First-principles data

When YSbSe3 (P21/m) (at 300 K) is calculated with r2SCAN+rVV10, the ω at 50% κ$_{ph}$ accumulation (100 nm grains) is 44 cm⁻¹ and the ω at 90% κ$_{ph}$ accumulation (100 nm grains) is 111 cm⁻¹.
When electrons in LiSbO3 (Pnna) is calculated with r2SCAN+SOC, the highest power factor normalised by the relaxation time at room temperature is 2.7 ×10¹⁰ W/(m K² s), the highest power factor normalised by the relaxation time at 600 K is 7.5 ×10¹⁰ W/(m K² s) and the highest power factor normalised by the relaxation time at 900 K is 13 ×10¹⁰ W/(m K² s).
We ran HSE06+SOC on SiTe (Cm) and found that its Seebeck coefficient S (undoped, DOS scattering, 600 K) is -440 μV/K and its Seebeck coefficient S (undoped, DOS scattering, 900 K) is -245 μV/K.
When BaAg$_{2}$SnSe$_{4}$ (I222) is calculated with r2SCAN+rVV10, the Ag-projected mean phonon frequency is 74 cm⁻¹, the Ba-projected mean phonon frequency is 75 cm⁻¹, the Sn-projected mean phonon frequency is 145 cm⁻¹ and the Se-projected mean phonon frequency is 132 cm⁻¹.
When CuCo$_{2}$F$_{9}$ (C2) is calculated with r2SCAN+U, the V/N is 13 Å^3/atom.
We ran r2SCAN+rVV10 on TiSnO$_{3}$ (P2$_{1}$/m) (at T = 300 K) and found that its lattice thermal conductivity κ$_{L}$ in the a direction is 2.3 W/(m K), its κ$_{L}$,b is 5.3 W/(m K) and its c-axis phonon thermal conductivity k$_{ph}$ is 3.4 W/(m K).
We ran r2SCAN meta-GGA on La$_{7}$Ni$_{16}$ (I$\bar{4}$2m) and found that its temperature coefficient of resistivity at room temperature is 0.35 % per K, its electrical resistivity at 77 K is 33 micro-ohm cm, its lowest 8 nm nanowire resistivity among the three axes at room temperature is 190 micro-ohm cm, its current-weighted electron mean free path at room temperature is 2.4 nm, its Drude relaxation time at room temperature is 9.2 fs and its electronic part of the thermal conductivity at room temperature derived from the electrical resistivity via the W–F law is 4.4 W/(m K).
We ran r2SCAN+SOC on p-type transport in AgAlSeS (Cc) and found that its Seebeck coefficient S at T = 900 K and doping concentration 1e+18 cm⁻³ is 798 μV/K, its Seebeck coefficient S at T = 900 K and doping concentration 1e+19 cm⁻³ is 600 μV/K, its Seebeck coefficient S at T = 900 K and doping concentration 1e+20 cm⁻³ is 401 μV/K and its Seebeck coefficient S at T = 900 K and doping concentration 1e+21 cm⁻³ is 204 μV/K.
We ran r2SCAN meta-GGA on Zr$_{2}$InC MAX phase (P6$_{3}$/mmc) and found that its temperature coefficient of resistivity at room temperature is 0.39 % per K, its electrical resistivity at 77 K is 2.0 micro-ohm cm, its lowest 8 nm nanowire resistivity among the three axes at room temperature is 21 micro-ohm cm, its current-weighted electron mean free path at room temperature is 14 nm, its Drude relaxation time at room temperature is 22 fs and its electronic part of the thermal conductivity at room temperature derived from the electrical resistivity via the W–F law is 48 W/(m K).
When Lu$_{2}$ZrO$_{5}$ (Cmcm) is calculated with r2SCAN meta-GGA, the static dielectric constant κ is 12.
We ran r2SCAN+SOC on p-type transport in Bi$_{2}$O$_{2}$Te (I4/mmm) (remark: The undoped crystal's own electrons and holes change the coefficient by 10 μV/K or more up to 10²⁰ per cm³ at 300 K, up to 10²⁰ at 600 K and up to 10²⁰ at 900 K, and the second set's often at heavier doping and lower temperature too. Those values, of which some even have their sign reversed, hang on the overlap, and on giving electrons and holes the same relaxation time. r2SCAN can close a real gap. HSE06 gives these bands a gap of 0.05 eV) and found that its highest power factor normalised by the relaxation time at room temperature is 13 ×10¹⁰ W/(m K² s), its highest power factor normalised by the relaxation time at 600 K is 26 ×10¹⁰ W/(m K² s) and its highest power factor normalised by the relaxation time at 900 K is 36 ×10¹⁰ W/(m K² s).
We ran r2SCAN+U+rVV10 on Rb2WBr6 (C2/m) and found that its per-axis rms displacement of Rb atoms from equilibrium at 298 K is 0.198 Å, its per-axis rms displacement of W atoms from equilibrium at 298 K is 0.137 Å and its per-axis rms displacement of Br atoms from equilibrium at 298 K is 0.182 Å.
We ran r2SCAN+rVV10 on Ag2MnAlTe4 (I-4) (at 300 K) (remark: metallic, and in good metals electrons carry most of the heat; the lattice part leaves out scattering by electrons, so may be too high) and found that its lattice thermal conductivity (k$_{L}$) is 1.7 W/(m K), its phonon thermal conductivity of the isotopically pure crystal is 1.7 W/(m K), its lattice thermal conductivity κ$_{L}$ for 100 nm grains is 1.0 W/(m K), its lattice thermal diffusivity is 1.3 mm²/s, its isochoric heat capacity per unit volume is 1.31 MJ/(m³ K) and its heat-capacity-weighted mean anharmonic linewidth relative to frequency (%) is 2.8.
We ran HSE06+SOC on p-type transport in Sn$_{3}$O$_{4}$ (Pbam) and found that its Seebeck coefficient S at room temperature and doping concentration 1e+18 cm⁻³ is 534 μV/K, its Seebeck coefficient S at room temperature and doping concentration 1e+19 cm⁻³ is 338 μV/K, its Seebeck coefficient S at room temperature and doping concentration 1e+20 cm⁻³ is 157 μV/K and its Seebeck coefficient S at room temperature and doping concentration 1e+21 cm⁻³ is 44 μV/K.
When CrWO$_{4}$ (Cmmm) is calculated with r2SCAN+U, the avg. on-site spring constant k of Cr is 334 N/m, the avg. on-site spring constant k of W is 524 N/m and the avg. on-site spring constant k of O is 253 N/m.
We ran r2SCAN+SOC on p-type transport in BiTe$_{2}$ (C2/m) (remark: The undoped crystal's own electrons and holes change the coefficient by 10 μV/K or more up to 10¹⁹ per cm³ at 300 K, up to 10¹⁹ at 600 K and up to 10²⁰ at 900 K, and the second set's often at heavier doping and lower temperature too. Those values hang on the gap, and on giving electrons and holes the same relaxation time. r2SCAN usually makes a gap too narrow. HSE06 gives these bands a gap of 0.15 eV) and found that its peak relaxation-time-normalized power factor at room temperature with S at least 100 μV K⁻¹ in absolute value is 7.8 ×10¹⁰ W/(m K² s).
When Ba$_{3}$Te$_{4}$O$_{11}$ (P$\bar{1}$) (at T = 300 K) is calculated with r2SCAN meta-GGA, the lattice thermal conductivity κ$_{L}$ in the a direction is 0.85 W/(m K), the κ$_{L}$,b is 0.68 W/(m K) and the c-axis phonon thermal conductivity k$_{ph}$ is 0.72 W/(m K).
We ran r2SCAN meta-GGA on SnAs2O4 (P21/c) and found that its rms displacement u$_{rms}$ of Sn along [100] at T = 298 K is 0.129 Å, its rms displacement u$_{rms}$ of Sn along [010] at T = 298 K is 0.105 Å, its u$_{rms}$,∥c(Sn, 298 K) is 0.132 Å, its rms displacement u$_{rms}$ of As along [100] at T = 298 K is 0.119 Å, its rms displacement u$_{rms}$ of As along [010] at T = 298 K is 0.120 Å and its u$_{rms}$,∥c(As, 298 K) is 0.124 Å.
When Ba$_{2}$Si$_{3}$O$_{8}$ (P2$_{1}$) (at T = 300 K) is calculated with r2SCAN meta-GGA, the lattice thermal conductivity κ$_{L}$ in the a direction is 1.2 W/(m K), the κ$_{L}$,b is 2.1 W/(m K) and the c-axis phonon thermal conductivity k$_{ph}$ is 1.4 W/(m K).
We ran r2SCAN+U on Ni$_{2}$PdTiO$_{6}$ (R3) (at T = 600 K) and found that its phonon frequency at which cumulative κ$_{lat}$ reaches 50% of the total is 80 cm⁻¹ and its phonon frequency at which cumulative κ$_{lat}$ reaches 90% of the total is 192 cm⁻¹.
When Zn$_{2}$Co$_{3}$O$_{8}$ (P6$_{3}$mc) is calculated with r2SCAN+U and HSE06 (remark: signs depend on the cell's orientation), the piezoelectric matrix element e$_{15}$ (stress-charge form) is 0.03 C m⁻², the piezoelectric matrix element e$_{31}$ (stress-charge form) is 0.23 C m⁻² and the piezoelectric matrix element e$_{33}$ (stress-charge form) is 0.05 C m⁻².
We ran r2SCAN meta-GGA on YBi(PO$_{4}$)$_{2}$ (I$\bar{4}$m2) and found that its temperature coefficient of the valence band edge at room temperature (fixed lattice) is 0.33 meV/K, its fixed-lattice zero-point renormalisation of the valence band edge is 261 meV and its valence band edge shift at room temperature (fixed lattice) is 313 meV.
We ran r2SCAN meta-GGA on Pd$_{4}$Se (P$\bar{4}$2$_{1}$c) and found that its a-axis CTE at room temperature is 13.6 10⁻⁶/K, its axial thermal expansivity (1/b)(db/dT) at room temperature is 13.6 10⁻⁶/K and its linear thermal expansion coefficient along the c axis at room temperature is 16.5 10⁻⁶/K.
We ran r2SCAN+U and HSE06 on CuNi2AsO6 (R3) and found that its maximum thickness-shear-mode (TSM) coupling coefficient k² is 10.5 %, its largest effective transverse piezoelectric coefficient of a clamped film is 1.38 C m⁻² and its max. energy harvesting FoM is 11.0 GPa.
When Ba$_{2}$GaGeN (P2$_{1}$/m) (at T = 600 K) is calculated with r2SCAN+rVV10, the lattice thermal conductivity (k$_{L}$) is 1.4 W/(m K), the phonon thermal conductivity of the isotopically pure crystal is 1.4 W/(m K), the lattice thermal conductivity κ$_{L}$ for 100 nm grains is 1.1 W/(m K), the lattice thermal diffusivity is 0.91 mm²/s, the isochoric heat capacity per unit volume is 1.53 MJ/(m³ K) and the heat-capacity-weighted mean anharmonic linewidth relative to frequency (%) is 5.1.
We ran r2SCAN meta-GGA on RhNbO$_{4}$ (I4$_{1}$md) and found that its max. longitudinal piezo coefficient e is 0.79 C m⁻², its largest longitudinal piezoelectric charge coefficient is 5.2 pC/N, its max. shear d coefficient is 14.3 pC/N, its hydrostatic charge coefficient d$_{h}$ (absolute value) is 1.6 pC/N, its maximum g$_{33}$ over all directions is 14.1 mV m/N and its maximum thickness-mode electromechanical coupling coefficient k_t² is 0.8 %.
We ran r2SCAN meta-GGA on Ca2InSbO6 (P21/c) (at 300 K) and found that its lattice thermal conductivity (k$_{L}$) is 5.0 W/(m K), its phonon thermal conductivity of the isotopically pure crystal is 5.0 W/(m K), its lattice thermal conductivity κ$_{L}$ for 100 nm grains is 3.6 W/(m K), its lattice thermal diffusivity is 1.9 mm²/s, its isochoric heat capacity per unit volume is 2.62 MJ/(m³ K) and its heat-capacity-weighted mean anharmonic linewidth relative to frequency (%) is 2.3.
We ran r2SCAN+SOC on SrLaCuTe$_{2}$S (Cmcm) (remark: The undoped crystal's own electrons and holes change the coefficient by 10 μV/K or more up to 10¹⁸ per cm³ at 900 K, and the second set's often at heavier doping and lower temperature too. Those values hang on the gap, and on giving electrons and holes the same relaxation time. r2SCAN usually makes a gap too narrow. HSE06 gives these bands a gap of 1.07 eV) and found that its intrinsic electron or hole concentration at 600 K is 1.3e+16 cm^-3 and its intrinsic electron or hole concentration at 900 K is 4.3e+17 cm^-3.
We ran r2SCAN meta-GGA on BaMg$_{2}$O$_{3}$ (Immm) (at T = 600 K) and found that its lattice thermal conductivity κ$_{L}$ of an individual 100 nm crystallite along the a axis is 4.3 W/(m K), its κ$_{L}$ ∥ b (within one 100 nm grain) is 4.6 W/(m K) and its κ$_{L}$ ∥ c (within one 100 nm grain) is 2.9 W/(m K).
When Pb$_{2}$Se$_{5}$ (P1) is calculated with r2SCAN+SOC (remark: The undoped crystal's own electrons and holes change the coefficient by 10 μV/K or more up to 10¹⁸ per cm³ at 300 K, up to 10¹⁹ at 600 K and up to 10²⁰ at 900 K, and the second set's often at heavier doping and lower temperature too. Those values, of which some even have their sign reversed, hang on the gap, and on giving electrons and holes the same relaxation time. r2SCAN usually makes a gap too narrow. HSE06 gives these bands a gap of 0.59 eV), the Seebeck coefficient α without doping (third most conductive axis, T = 300 K) is -9 μV/K, the Seebeck coefficient α without doping (third most conductive axis, T = 600 K) is 188 μV/K and the Seebeck coefficient α without doping (third most conductive axis, T = 900 K) is 135 μV/K.
We ran r2SCAN+U on Y$_{2}$MnF$_{8}$ (C2/m) (at T = 300 K) and found that its lattice thermal conductivity κ$_{L}$ in the a direction is 2.1 W/(m K), its κ$_{L}$,b is 3.9 W/(m K) and its c-axis phonon thermal conductivity k$_{ph}$ is 2.6 W/(m K).
We ran r2SCAN+U on Ba$_{4}$Mn$_{3}$ScO$_{12}$ (R$\bar{3}$m) and found that its phonon free energy at 50 K is 58 meV per atom, its phonon free energy at 100 K is 56 meV per atom, its phonon free energy at 200 K is 45 meV per atom, its phonon free energy at 298 K is 26 meV per atom, its phonon free energy at 600 K is -70 meV per atom and its phonon free energy at 1000 K is -253 meV per atom.